First-principles data

compound  symmetry  system  method  remark  formation energy [eV]
Co₈NbTa₂W  P3m1  neutral carbon in an interstitial position, 36-atom cell, from the pure elements  MACE-MPA-0 (machine-learned potential)  -  1.01
CdS₄Se₂Zn₅  Pm  neutral sulfur-on-selenium antisite defect (site 1 of 2), 24-atom cell, from the pure elements  LDA  doubtful: it includes the strain energy of another functional's geometry  -0.33
C₃Hf₅N₃Zr  Amm2  neutral carbon-on-nitrogen antisite defect (next to 5 Hf and 1 Zr), 24-atom cell, from the pure elements  optB88-vdW  doubtful: it includes the strain energy of another functional's geometry  1.79
Al₈NiY₂  P4/mmm  neutral native aluminum interstitial, 33-atom cell, from the pure elements  LDA  doubtful: it includes the strain energy of another functional's geometry  0.93
Al₂GaN₃  P4/nmm  neutral native nitrogen interstitial, 48-atom cell, from the pure elements  r2SCAN+D4  doubtful: it includes the strain energy of another functional's geometry  4.56
LaPt₃Sn  P4mm  neutral native lanthanum interstitial, 30-atom cell, from the pure elements  HSE06  doubtful: it includes the strain energy of another functional's geometry  -0.71
Al₂As₃Ga₂P  Pmm2  neutral hydrogen in an interstitial position, 32-atom cell, from the pure elements  LDA  doubtful: it includes the strain energy of another functional's geometry  1.67
CoPTa₄  P4/mcc  neutral cobalt vacancy, 24-atom cell, from the pure elements  BEEF-vdW  doubtful: it includes the strain energy of another functional's geometry  2.94
CuPdSn₄  Fmmm  neutral copper-on-tin antisite defect, 24-atom cell, from the pure elements  PBEsol  doubtful  0.46
Al₃N₂Y₉  P3̄m1  neutral aluminum-on-nitrogen antisite defect, 28-atom cell, from the pure elements  LDA  doubtful: it includes the strain energy of another functional's geometry  6.97
IrCuB  Fdd2  neutral Ir-on-B antisite, 24-atom cell, from the pure elements  optB88-vdW  doubtful: it includes the strain energy of another functional's geometry  4.69
HfPd4Te5Se5  P3m1  neutral Te vacancy (site 3 of 5), 45-atom cell, from the pure elements  LDA  doubtful: it includes the strain energy of another functional's geometry  1.49
Al₄CoCuTi₂  R3̄m  neutral copper-on-titanium antisite defect, 32-atom cell, from the pure elements  r2SCAN+rVV10  doubtful: it includes the strain energy of another functional's geometry  -1.54
Ca₂LaNiSr  P4/mmm  neutral nickel vacancy, 30-atom cell, from the pure elements  PET-OMat-S (machine-learned potential)  -  0.76
AsCu₃Pd₄  I4/mmm  neutral arsenic vacancy, 32-atom cell, from the pure elements  r²SCAN  -  1.25
GaInP₂  Cm  neutral native indium interstitial, 32-atom cell, from the pure elements  MACE-MPA-0 (machine-learned potential)  -  2.71